rhombohedral Na6WO6 (R-3) by r2SCAN shifted to the HSE06 gap -> refractive index at 589 nm (across c) 1.84, refractive index at 589 nm (along c) 1.89
C10H10Cl6OZr (P-1) by r2SCAN+rVV10 -> volume 13.8 Å³ per atom
trigonal FrV(SO4)2 (P-3) by r2SCAN+U -> effective density of valence states at 300 K 5.6e+20 per cm³, distance to the next valence band of its spin 0.10 eV, distance to the valence top of the other spin 1.56 eV
monoclinic GdTa3O9 (P2_1/m) by r2SCAN meta-GGA -> mean electron effective mass 1.10 electron masses
trigonal Ta3TeBr4Cl3 (P3m1) by r2SCAN+rVV10 -> energy above hull 1 meV/atom, cohesive energy 4.58 eV/atom, density 6.32 g/cm³, formation energy with spin-orbit coupling -1.171 eV/atom
monoclinic Li6Ho(BO3)3 (P2_1/c) by r2SCAN meta-GGA -> nearest neighbours (B–O) 1.35 Å, nearest neighbours (Li–O) 1.84 Å, nearest neighbours (Ho–O) 2.27 Å
monoclinic Rb2(HF)(BF4)F (Cm) by r2SCAN shifted to the HSE06 gap -> refractive index at long wavelengths 1.37, electronic permittivity 1.88, refractive index at 589 nm 1.38, birefringence at long wavelengths 0.018, birefringence at 589 nm 0.018, Abbe number 130
triclinic KFe2VCl8 (P-1) by r2SCAN+U+rVV10 -> energy above hull 82 meV/atom, density 2.68 g/cm³
orthorhombic V4Ge2N (Pbam) by r2SCAN meta-GGA -> nearest neighbours (V–N) 1.98 Å, nearest neighbours (V–Ge) 2.51 Å
tetragonal Mg4VRh5 (P4/mmm) by r2SCAN meta-GGA -> unscreened plasma energy of free electrons 4.25 eV, least unscreened plasma energy over polarisations 3.02 eV, lowest plasmon 7.85 eV, plasmonic quality −ε1/ε2 at 633 nm 0.20, sunlight absorbed by an opaque piece 37 %, daylight through a 10 nm film 24 %
orthorhombic Cu8Ag (Immm) by r2SCAN meta-GGA -> unscreened plasma energy of free electrons 8.61 eV, least unscreened plasma energy over polarisations 8.29 eV, plasmonic quality −ε1/ε2 at 633 nm 1.4, sunlight absorbed by an opaque piece 19 %, daylight through a 10 nm film 41 %, width of hyperbolic range 0.00 eV
orthorhombic Sc4PdGa3 (Pmm2) by r2SCAN meta-GGA -> electrons per atom (filled shells, Sc 3d) 1.8, band centre from the Fermi level (filled shells, Sc 3d) -1.65 eV, electrons per atom (filled shells, Pd 4d) 9.2, band centre from the Fermi level (filled shells, Pd 4d) -3.70 eV, electrons per atom (filled shells, Ga 4s) 1.2, band centre from the Fermi level (filled shells, Ga 4s) -6.52 eV